rhombohedral BiFe2O6Sc in No. 146; r2SCAN+U; mean phonon frequency (Bi) 100 cm-1; mean phonon frequency (Fe) 245 cm-1; mean phonon frequency (Sc) 262 cm-1; mean phonon frequency (O) 395 cm-1